| Formula | Symmetry | Case | Theory | Remark | Result | experimental value |
|---|---|---|---|---|---|---|
| Ca2Ni3Ga5 | Ibam | - | r²SCAN | - | formation enthalpy -0.49 eV/atom | - |
| Th$_5$Pr$_3$As$_8$ | R$\bar{3}$m, no. 166 | O$_{\mathrm{i}}$ defect | r2SCAN+rVV10 | sensitive to the k-mesh | E$_{bind}$ (single O interstitial) 4.16 eV | - |
| Rh$_2$CaSi$_2$ | I4/mmm, no. 139 | (103) slab | r²SCAN | - | surface energy σ 1.44 J/m^2 | - |
| scheelite-type MoCaO$_4$ | - | - | derived from HSE06, and from the study of self-trapping (r2SCAN, with the carrier's self-interaction removed), with any spin-orbit correction | - | calculated band gap (including any spin-orbit correction) minus the self-trapped hole level depth 3.74 eV | - |
| GaZnPt | P6$_3$/mmc, no. 194 | - | r²SCAN | - | calculated density 12.30 g/cm³; decomposition energy (negative if stable) 150 meV/atom; energy of cohesion 3.75 eV/atom; Fermi-level density of states 0.25 per eV per atom | - |
| TaW | Cmmm | interstitial H | r²SCAN | - | E$_{bind}$ (single H interstitial) 0.06 eV; relaxation volume Ω$_{rel}$ of an interstitial hydrogen atom 3.1 Å³; change in the cell's net magnetic moment due to a single hydrogen interstitial 0.00 Bohr magnetons | - |
| MgAg$_2$GeSe$_4$ | I$\bar{4}$, no. 82 | - | HSE | - | formation enthalpy -0.58 eV/atom | - |
| BeHg$_2$Te$_3$ | Cmc2$_1$, no. 36 | - | G0W0@r2SCAN (with r2SCAN's spin-orbit coupling added) | - | calculated G0W0+SOC direct band gap 1.10 eV; smallest vertical gap minus band gap by single-shot GW including spin-orbit effects 0.00 eV | - |
| Al2SeS2 | Cc | (010) surface | r²SCAN | - | surface energy σ 0.46 J/m^2 | - |
| perovskite ScYO$_3$ | - | (021) slab | r2SCAN+rVV10 | - | surface energy σ 1.86 J/m^2 | - |
| Al$_3$MgLa$_2$ | R$\bar{3}$m, no. 166 | (20$\bar{2}$5) slab | r2SCAN+rVV10 | - | work function 3.16 eV | - |
| Mo$_3$OsSc$_{17}$O$_{36}$ | P1, no. 1 | - | r2SCANh | the magnetic order is undecided | net magnetization 0.02 μB/atom | - |
| SnCu$_2$Li | P6$_3$/mmc, no. 194 | (11$\bar{2}$0) slab | r²SCAN | - | work function 4.14 eV | - |
| ordered BeTe$_{0.5}$Se$_{0.5}$ | I$\bar{4}$2d, no. 122 | (110) slab | DD-RSH-CAM, as a correction to r2SCAN+rVV10 | - | ionization energy (IE) calculated with the DD-RSH-CAM hybrid functional 6.09 eV; depth of the DD-RSH-CAM conduction band minimum below the vacuum level 2.97 eV | - |
| Ga$_3$Ca$_2$ | Cmcm, no. 63 | - | r²SCAN | - | formation enthalpy -0.56 eV/atom | - |
| lakargiite (ZrCaO$_3$) | - | - | G0W0@r2SCAN | - | one-shot GW band gap 6.30 eV | - |
| Mg$_{56}$Si$_7$N$_{48}$Te | F222, no. 22 | - | HSE | - | calculated E$_{gap}$ 0.60 eV | - |
| CaGeB$_2$O$_6$ | R$\bar{3}$, no. 148 | neutral V$_{\mathrm{O}}$ defect | r²SCAN | - | ΔM$_{tot}$ per vacancy 0.00 Bohr magnetons | - |
| Ga$_8$RuSc$_2$ | P4/mmm, no. 123 | (101) slab | r²SCAN | - | work function 4.13 eV | - |
| BaRh5As3 | Cmcm | - | r²SCAN | - | B$_0$ 148 GPa | - |
| Sr$_7$ZrB$_6$O$_{18}$ | R$\bar{3}$, no. 148 | - | r²SCAN | - | position of the hole polaron level relative to the valence band edge 2.47 eV; hole self-trapping energy 1.042 eV | - |
| Cu4Te5Se | Pmmn | - | r²SCAN | - | B$_0$ 58 GPa | - |
| Th$_{31}$Ca | Pm$\bar{3}$m, no. 221 | - | GGA-PBEsol | - | mean atomic volume 30.4 Å³/atom | - |
| ordered Mg$_{0.5}$Hg$_{0.5}$Se | Pmn2$_1$, no. 31 | (010) slab | r²SCAN | - | valence band maximum below the vacuum level 6.01 eV | - |
| Rh$_4$Hf$_3$Li | P4/mmm, no. 123 | - | r²SCAN | - | elongation of the equilibrium crystal habit 1; flatness of the equilibrium crystal shape 1.37; relative area of the most exposed facet family in the Wulff construction 24.1 %; Wulff-averaged surface energy 1.69 J/m^2; formation energy of a 5 nm nanoparticle -0.616 eV/atom; equilibrium morphology sphericity 0.93 | - |
| SnTa2O6 | C2/c | O on Sn's site | r2SCAN, against HSE06's band edges | - | trap depth of the deepest defect level, relative to the nearest band edge 0.84 eV | - |
| ZnCu$_2$GeTeSe$_3$ | Cm, no. 8 | (021) slab | r2SCAN+rVV10 | - | surface energy σ 0.56 J/m^2 | - |
| Sn$_{15}$Zn$_{16}$OsSb$_{16}$P$_{16}$ | P1, no. 1 | - | r2SCAN+rVV10 | - | formation enthalpy -0.12 eV/atom | - |
| YLa$_3$O$_6$ | Ia$\bar{3}$, no. 206 | - | r2SCAN+rVV10 | - | mean atomic volume 17.4 Å³/atom | - |
| Cu$_2$BaTe$_2$ | Pnma, no. 62 | (210) slab | r²SCAN | may be polar | surface energy σ 0.40 J/m^2 | - |
| cubic RuSe$_2$ | - | - | r²SCAN | - | calculated density 8.08 g/cm³; decomposition energy (negative if stable) -186 meV/atom; energy of cohesion 4.31 eV/atom | density 8.25 g/cm³ (pyrite), cohesive energy 4.59 eV per atom (heats of formation) |
| GdLuI6 | R3 | - | r2SCAN+rVV10 | - | shear modulus of elasticity 8 GPa; elastic modulus (E) 19 GPa | - |